HSE06 on r2SCAN+rVV10 geometries run on rs-GaN doped with 18.8 cat.% Ca and compensated by V_N on 6.25% of the N sites, fully relaxed Ga39Ca9N45 supercell, one special quasi-random structure (remark: this method missed its lab check) finished: theoretical VBM–CBM gap (counting any defect levels) = 1.91 eV
HSE06 on r2SCAN+rVV10 geometries run on polar orthorhombic (Pca21) ZrO2 with Ta on 6.25% of the cation sites and N on 3.12% of the anion sites, stress-free, one quasi-random Zr30Ta2O62N2 cell, uniform polarization reversal through the tetragonal structure finished: theoretical VBM–CBM gap (at the transition state) = 5.03 eV
DFT-LDA run on B3-type AlN with cation-site occupancies of 8.33% Mg and 8.33% Sn, fully relaxed Al40Mg4Sn4N48 supercell, one special quasi-random structure (remark: the same calculation in HSE06 missed its lab check) finished: theoretical VBM–CBM gap (counting any defect levels) = 2.25 eV
DD-PBE0 on r2SCAN+rVV10 geometries run on Sr5Hf4O13 in Cmc2_1 finished: theoretical VBM–CBM gap = 6.43 eV
GGA-PBEsol run on layered hexagonal (held flat) AlN with Sr on 8.33% of the cation sites and Hf on 8.33% of the cation sites, stress-free, one quasi-random Al40Sr4Hf4N48 cell (remark: the same calculation in HSE06 missed its lab check) finished: theoretical VBM–CBM gap (counting any defect levels) = 2.20 eV
HSE06 on r2SCAN+rVV10 geometries run on w-AlN with Mg at 6.25% of the metal sites and charge-balancing vacancies at 2.08% of the N sites, unstressed, one Al45Mg3N47 SQS, +P to −P along the lowest unconstrained path located, 48 f.u. switched finished: theoretical VBM–CBM gap (at the transition state) = 2.21 eV
DFT-LDA run on MoSe2, 5 layers, stacking sequence AbA/BcB/CaC/AbA/CaC, atomic planes listed from the bottom, A/B/C for anions and a/b/c for cations (remark: not checked against measurements) finished: theoretical VBM–CBM gap = 0.78 eV
HSE06 on r2SCAN+rVV10 geometries run on antipolar orthorhombic (Pbca) Hf0.5Zr0.5O2, clamped to the polar phase's (101) plane at -2% biaxial strain, in its own lowest orientation, one quasi-random Hf16Zr16O64 cell (remark: not checked against measurements) finished: theoretical VBM–CBM gap = 5.69 eV